Simulation summary

orthorhombic Mo<sub>2</sub>TiWTe<sub>8</sub> (space group Pmm2, No. 25) by r2SCAN+rVV10 → N(E) within ~0.4 eV of E<sub>F</sub> 0.440 states/eV per atom
monoclinic K<sub>4</sub>CsH<sub>5</sub> (space group C2/m, No. 12) by DFT (r2SCAN) (remark: without LO-TO splitting) → highest optical phonon frequency at Γ 770 cm-1
rhombohedral Al<sub>8</sub>Ti<sub>3</sub>Y (space group R3m, No. 160) by DFT (r2SCAN) → calculated band gap E<sub>g</sub> 0.00 eV
trigonal MoHfSi<sub>2</sub>C<sub>4</sub> (space group P3m1, No. 156) by SOGGA11 → atomic volume 12.3 A^3/atom
monoclinic ReBa<sub>2</sub>H<sub>7</sub> (space group Cm, No. 8) by DFT-PBEsol → E<sub>form</sub> -0.46 eV/atom
rhombohedral Sc<sub>3</sub>S<sub>2</sub> (space group R-3m, No. 166), applied [11-20]–[0001] shear of +6.75% by hybrid DFT (HSE06) → N(E) within ~0.2 eV of E<sub>F</sub> 0.605 states/eV per atom, E<sub>strain</sub> 16.57 meV per atom, τ<sub>shear</sub> 3.967 GPa
tetragonal HgLi<sub>2</sub>Br<sub>4</sub> (space group I-42m, No. 121), under an applied pressure of 0.5 GPa by hybrid DFT (HSE06) → calculated band gap E<sub>g</sub> 3.58 eV
orthorhombic MoW<sub>4</sub>Nb (space group Amm2, No. 38) by DFT-PBEsol (remark: doubtful: it relaxed to a cell whose proportions differ from the given one's by over 8%) → atomic volume 15.9 A^3/atom